Calculated properties

r²SCAN gives Mn2GaB6 [R-3m] a magnetic moment of 0.79 μB/atom. HSE06 predicts that Al1 B1 Te4 Zn1 [I$\bar{4}$, #82] (remark: doubtful) has a directionally averaged hole effective mass (harmonic mean) of 0.489 m0. r²SCAN gives Ca3PbSe4 [Pmmm] a theoretical smallest valence-to-conduction band gap at the same k-point of 2.383 eV. MACE-MPA-0 (machine-learned potential) predicts that MgTlO6I [P312] (remark: without LO-TO splitting) has a highest optical phonon frequency at Γ of 630 cm⁻¹. r²SCAN predicts that Ba2 O6 Ru1 Tl1 [Fm$\bar{3}$m, #225] (remark: not the ground state) has a theoretical E$_{gap}$ of 0.26 eV. Measurements on ZrSe2 (P-3m1) find a band gap of 1.2 eV. HSE06+D3(BJ) gives zirconium diselenide [R$\bar{3}$m, #166] a theoretical E$_{gap}$ of 0.91 eV. LDA gives Ge1 Si1 Sn1 [C2/m, #12] ((100) in-plane biaxial strain of -1.6%) a volume of 23.7 Å³/atom. PET-MAD-S 1.6 (machine-learned potential) gives lanthanum yttrium oxide [P$\bar{3}$m1, #164] (+1% axial strain in the [0001] direction) a volume of 15.0 Å³/atom. PET-OMAD-S (machine-learned potential) predicts that Au1 Mg1 Se4 Zn2 [I$\bar{4}$2m, #121] ((001) in-plane biaxial strain of +1.2%) has a lowest Γ-point phonon frequency excluding acoustic modes (imaginary reported as negative) of 38.04 cm⁻¹. N12 predicts that antiferrodistortive strontium titanate has a lowest Γ-point phonon frequency excluding acoustic modes (imaginary reported as negative) of -127.9 cm⁻¹. r²SCAN predicts that Hg1 Pb4 S1 Te4 [R3m, #160] has a volume of 41.7 Å³/atom. MACE-MPA-0 (machine-learned potential) gives B1 In1 Sb6 Y4 [Cm, #8] (remark: without LO-TO splitting) a highest optical phonon frequency at Γ of 413 cm⁻¹. r²SCAN gives B2 Mn1 Ti2 [Cmmm, #65] a volume of 10.4 Å³/atom. PBEsol predicts that Mn1 V3 [Cmmm, #65] has a transverse wave speed c$_{T}$ in a polycrystalline solid of 3.295 km s⁻¹ and a Θ$_{D}$ (elastic) of 479.1 K. HISS+SOC predicts that Rb2TaNbS6 [Imm2] has a directionally averaged hole effective mass (harmonic mean) of 0.872 m0. PBEsol predicts that Cd1 S1 Se1 Zn1 [Cm, #8] has a formation enthalpy of -0.66 eV/atom. HSE06 gives Al2 Mo1 Ni3 [P4/mmm, #123] a bulk modulus B of 200 GPa. PET-OMat-S (machine-learned potential) predicts that Pd2AuCu3 [P4/mmm] has a lowest Γ-point phonon frequency excluding acoustic modes (imaginary reported as negative) of 84.29 cm⁻¹. PBEsol gives Al2 Ti1 Zr1 [P4mm, #99] a mean density of states in a window of roughly ±0.2 eV centred on E$_{F}$ of 0.846 states/eV per atom, a mean carrier speed at the Fermi energy of 3.063 10⁵ m/s, a G$_{VRH}$ of 36.97 GPa, a VRH Young's modulus of 99.31 GPa, a second-order elastic constant C$_{11}$ of 168.8 GPa and a second-order elastic constant C$_{12}$ of 58.10 GPa. HSE06 gives Ge1 Si3 [I$\bar{4}$2d, #122] ([100] axis strained by +3%, remaining dimensions unchanged) a lowest Γ-point phonon frequency excluding acoustic modes (imaginary reported as negative) of 125.9 cm⁻¹. HSE06 predicts that Be2 Cd1 Te6 Zn3 [P1, #1] has a formation enthalpy of -0.55 eV/atom. PBEsol predicts that Li2 N2 Si1 [I4/mmm, #139] has a theoretical E$_{gap}$ of 0.72 eV. PBEsol predicts that As2 Bi1 Cs1 Zn4 [P4/mmm, #123] has a volume of 24.4 Å³/atom. MACE-MPA-0 (machine-learned potential) predicts that Al1 Cu2 O2 Sc1 Te2 [P4mm, #99] has a volume of 17.3 Å³/atom. Experimentally, unstrained CdSiP2 (I-42d) has a refractive index of 3.379 (at 632.8 nm, along c, 300 K). r²SCAN predicts that cadmium silicon phosphide [I$\bar{4}$2d, #122] ((100) in-plane biaxial strain of +2%) has a lowest Γ-point phonon frequency excluding acoustic modes (imaginary reported as negative) of 70.62 cm⁻¹, a mean high-frequency relative permittivity of 9.707 and a static refractive index n(0) averaged over directions of 3.116. HSE06 gives Cu1 F6 Li1 Sr1 [P312, #149] (+1.5% axial strain in the [1$\bar{1}$00] direction) a theoretical E$_{gap}$ of 4.18 eV. HSE06+D3(BJ) predicts that Hf2 Pt1 S4 Se2 [P3m1, #156] has a lowest Γ-point phonon frequency excluding acoustic modes (imaginary reported as negative) of 26.62 cm⁻¹. rVV10 gives H1 N1 Pb2 [P$\bar{3}$m1, #164] (remark: without LO-TO splitting) a highest optical phonon frequency at Γ of 507 cm⁻¹. r²SCAN predicts that Sb3AlN3As [Pm] has a lowest Γ-point phonon frequency excluding acoustic modes (imaginary reported as negative) of -112.3 cm⁻¹. r²SCAN gives Cd1 P4 S1 Sc4 [R3m, #160] a formation enthalpy of -1.12 eV/atom. CHGNet 0.3.0 (machine-learned potential) predicts that cubic antiperovskite Ca$_{3}$SnO ([111] axis strained by -4.5%, remaining dimensions unchanged) (remark: without LO-TO splitting) has a highest optical phonon frequency at Γ of 201 cm⁻¹. HSE06 gives Al3 Cu2 Rh1 Zr3 [P$\bar{6}$2m, #189] a mean density of states in a window of roughly ±0.2 eV centred on E$_{F}$ of 0.508 states/eV per atom, a G$_{VRH}$ of 68.38 GPa, a VRH Young's modulus of 175.7 GPa, a second-order elastic constant C$_{11}$ of 213.6 GPa, a second-order elastic constant C$_{12}$ of 90.29 GPa and a second-order elastic constant C$_{13}$ of 107.7 GPa.